r²SCAN + SOC gives Bi$_3$SeS$_3$ (#11) (remark: The undoped crystal's own electrons and holes change the coefficient by 10 μV/K or more up to 10²¹ per cm³ at 300 K, up to 10²¹ at 600 K and up to 10²¹ at 900 K, and the second set's often at heavier doping and lower temperature too. Those values, of which some even have their sign reversed, hang on the overlap, and on giving electrons and holes the same relaxation time. r2SCAN can close a real gap. HSE06 gives these bands no gap) an electrical conductivity divided by relaxation time (undoped, third-best conducting axis, 300 K) of 46 ×10¹⁸ per Ω m s, an electrical conductivity divided by relaxation time (undoped, third-best conducting axis, 600 K) of 43 ×10¹⁸ per Ω m s and an electrical conductivity divided by relaxation time (undoped, third-best conducting axis, 900 K) of 40 ×10¹⁸ per Ω m s. r²SCAN + SOC predicts that AsTeSe$_3$ (#11) (remark: The undoped crystal's own electrons and holes change the coefficient by 10 μV/K or more up to 10²¹ per cm³ at 300 K, up to 10²¹ at 600 K and up to 10²¹ at 900 K, and the second set's often at heavier doping and lower temperature too. Those values, of which some even have their sign reversed, hang on the overlap, and on giving electrons and holes the same relaxation time. r2SCAN can close a real gap. HSE06 gives these bands no gap) has a conductivity-to-relaxation-time ratio (undoped, most conductive direction, 300 K) of 160 ×10¹⁸ per Ω m s, a conductivity-to-relaxation-time ratio (undoped, most conductive direction, 600 K) of 160 ×10¹⁸ per Ω m s, a conductivity-to-relaxation-time ratio (undoped, most conductive direction, 900 K) of 160 ×10¹⁸ per Ω m s, an electrical conductivity divided by relaxation time (undoped, second-best conducting axis, 300 K) of 97 ×10¹⁸ per Ω m s, an electrical conductivity divided by relaxation time (undoped, second-best conducting axis, 600 K) of 95 ×10¹⁸ per Ω m s and an electrical conductivity divided by relaxation time (undoped, second-best conducting axis, 900 K) of 92 ×10¹⁸ per Ω m s. HSE06 + SOC gives BaAsF (#63) a conductivity-to-relaxation-time ratio (undoped, c direction, 300 K) of 620 ×10¹⁸ per Ω m s, a conductivity-to-relaxation-time ratio (undoped, c direction, 600 K) of 640 ×10¹⁸ per Ω m s and a conductivity-to-relaxation-time ratio (undoped, c direction, 900 K) of 640 ×10¹⁸ per Ω m s. HSE06 + SOC gives rhombohedral antimony selenide (#166) a σ/τ (undoped, 300 K) of 0.012 ×10¹⁸ per Ω m s, a σ/τ (undoped, 600 K) of 0.23 ×10¹⁸ per Ω m s and a σ/τ (undoped, 900 K) of 0.91 ×10¹⁸ per Ω m s.